We ran r2SCAN+U on Ba2AgCo3F12 in C2/m, #12 and found that its bulk modulus is 54 GPa. We ran r²SCAN on VCoB in P-62m, #189 and found that its bulk modulus is 276 GPa. We ran r²SCAN on Sb6O7(SO4)2 in Ccc2, #37 and found that its bulk modulus is 41 GPa. We ran r²SCAN on BaCu9Ge4 in I4/mcm and found that its bulk modulus is 114 GPa. When CaFeNiAs2 in I-4m2, #119 is calculated with r²SCAN, the bulk modulus is 66 GPa. When SrRhGa4Ge2 in P4/mmm, #123 is calculated with r²SCAN, the bulk modulus is 80 GPa. When ZnGeAsP in Cc is calculated with r²SCAN, the bulk modulus is 77 GPa. We ran r²SCAN on FeAl6 in Cmcm, #63 and found that its bulk modulus is 119 GPa.